Simulation summary

Crystal  Space group  System  Theory  Remark  Highest zone-center phonon frequency [cm-1]
CdHfNbC  P2/m, monoclinic  -  HSE06  without LO-TO splitting  662
SrEuAg4Sn4  P4mm  -  SevenNet-l3i5 (machine-learned potential)  without LO-TO splitting  161
Tl₂Pd₃Se₄  Fmmm, orthorhombic  -  MACE-MPA-0 (machine-learned potential)  doubtful: it relaxed to a cell whose proportions differ from the given one's by over 8%; without LO-TO splitting  240
Ba₂PdAu₃Ga₄  P4̄m2, tetragonal  -  PET-OMat-S (machine-learned potential)  without LO-TO splitting  167
BeTiIrAl  F-43m  -  PBEsol  without LO-TO splitting  404
NiCd₆  R3̄m, rhombohedral  -  PET-OMat-S (machine-learned potential)  without LO-TO splitting  133
BaSrPt  P4/nmm  -  PBEsol  without LO-TO splitting  155
CuZr  Pm-3m  +4.5% uniaxial strain along [111]  MACE-MPA-0 (machine-learned potential)  without LO-TO splitting  137
Fe₅Al₂  R3̄m, rhombohedral  -  SevenNet-0 (machine-learned potential)  without LO-TO splitting  373
Hf₃Ta₂N₅  C2/m, monoclinic  -  PET-OMAD-S (machine-learned potential)  without LO-TO splitting  585
Ti₃Pt  Cmcm, orthorhombic  -  PET-OMat-S (machine-learned potential)  without LO-TO splitting  238
Sc₃IrRhPb  I4/mmm, tetragonal  -  PET-MAD-S 1.6 (machine-learned potential)  without LO-TO splitting  300
Cd₆SSe₂Te₃  C2/m, monoclinic  -  PET-MAD-S 1.6 (machine-learned potential)  without LO-TO splitting  183
Ni3AgSb2Bi  Cm  -  MACE-MPA-0 (machine-learned potential)  without LO-TO splitting  210
Hg₄Zn₂S₃Te₃  P3m1, trigonal  -  PET-OMat-S+D3(BJ) (machine-learned potential)  without LO-TO splitting  309
C6H14O5  C2  at 1.5 GPa  HSE06+D3(BJ)  without LO-TO splitting  3448